Computed values

Pd2AgAl (P4/mmm) / SevenNet-l3i5 (machine-learned potential) / bulk modulus 148 GPa
CoPtCu (C2/m) / MACE-MPA-0 (machine-learned potential) / bulk modulus 185 GPa